Calculated properties

According to DFT-LDA, rhombohedral LuLiCs2Cl6 [R-3m] has a volume of 25.9 Å^3/atom.

At the HSE level, tetragonal Zn5Se2Te3 [I-4m2] shows a calculated band-gap energy of 1.85 eV.

At the HSE06@PBE level, monoclinic TaSbO5 [Pm] shows a calculated lowest direct bandgap of 3.373 eV.

According to GGA-PBEsol, rock-salt aluminum monophosphide has a length of lattice vector a of 5.034 Å, a density of 3.017 g/cm³ and a mean NN distance of 2.517 Å. Experiment gives AlP (cubic, F-43m) a density of 2.4 g/cm³ (300 K).

At the HSE06@PBE level, La2YLuO6 [P3m1] (+1% uniaxial strain along [0001], other dimensions held) shows a calculated band-gap energy of 6.00 eV.

According to MACE-MPA-0 (machine-learned potential), MnCoPtNi [Pmmm] has an incompressibility of 198 GPa.

At the GGA-PBEsol level, orthorhombic SnHfO4 [Cmmm] ([001] axis strained uniaxially by +1.2%) shows a lowest zone-center optical phonon frequency (negative if imaginary) of 117.5 cm-1.

According to GGA-PBE, TaC [P63mc] (started as P63mc (form 1)) has a DOS within ~0.4 eV of EF of 0.418 states/eV per atom.

According to rev-vdW-DF2, trigonal TaSi2C2Sn [P3m1] has a DOS within ~0.2 eV of EF of 0.559 states/eV per atom.

At the GGA-PBE level, monoclinic SnGe3 [C2/m] shows a density of 5.211 g/cm³, a mean NN distance of 2.543 Å, a length of lattice vector a of 8.472 Å, a length of lattice vector b of 8.477 Å, a c lattice constant of 7.309 Å and a conventional-cell β of 125.2 deg.

At the r2SCAN+D3(BJ)-ATM level, rhombohedral Ga3YO6 [R3] (biaxial ε∥ = -2%, (0001) plane) shows a calculated band-gap energy of 3.93 eV.

According to r²SCAN, rhombohedral Zn3CdO4 [R3m] (at the lattice parameters of MgZn3O4) has a mean NN distance of 1.935 Å and an avg. NN distance at the Cd site (4 neighbors) of 2.108 Å.

According to SCAN, cubic Al2CuCo [Fm-3m] has a calculated band-gap energy of 0.00 eV.

According to GGA-PBEsol, rhombohedral Zn2Cd2HgS5 [R3m] (biaxial ε∥ = +1%, (0001) plane) has a harmonic mean of the directional hole effective masses of 0.255 m₀, an E_strained − E_unstrained of 1.446 meV per atom and a ⟨σ∥⟩ (tension positive) of 1.025 GPa.

According to MACE-MPA-0 (machine-learned potential), tetragonal NbRuBa2O6 [P4/mmm] (biaxial ε∥ = +2.4%, (110) plane) has a volume of 14.4 Å^3/atom.

According to r²SCAN, monoclinic CrFeSiGe [P21] has a calculated band-gap energy of 0.00 eV.

At the revTPSS level, tetragonal HfZrPb2O6 [P4mm] shows an electron effective mass of 0.31 m₀.

At the MACE-MPA-0 (machine-learned potential) level, orthorhombic NbNiSi2 [Pmmm] (remark: doubtful: it relaxed to a cell whose proportions differ from the given one's by over 8%) shows a lowest zone-center optical phonon frequency (negative if imaginary) of -108.0 cm-1.

At the SevenNet-l3i5 (machine-learned potential) level, MnP-type nickel monosilicide (biaxial ε∥ = -1%, (001) plane) shows an E_strained − E_unstrained of 1.640 meV per atom and a ⟨σ∥⟩ (tension positive) of -2.166 GPa.

At the GGA-PBEsol level, La2ScAlO6 [I4/m] shows an electron effective mass of 0.67 m₀.

At the PET-OMat-S (machine-learned potential) level, monoclinic Al3CuAg [P2/m] shows an E_f of -0.06 eV atom⁻¹.

At the r²SCAN level, orthorhombic AuTe2Cl [Cmcm] (external pressure of 1.5 GPa) shows a calculated band-gap energy of 0.00 eV.

At the GGA-PBE level, monoclinic BST 50/50 (BaSrTi2O6) [Pm] (biaxial ε∥ = +1.2%, (001) plane) shows an electron effective mass of 0.74 m₀.

According to GGA-PBE, monoclinic SiGe [Pm] ([010] axis strained uniaxially by -0.8%) has a length of lattice vector a of 6.528 Å, a length of lattice vector b of 3.920 Å, a c lattice constant of 6.859 Å, a density of 3.811 g/cm³, a mean NN distance of 2.406 Å and a smallest first-neighbour distance of silicon of 2.380 Å.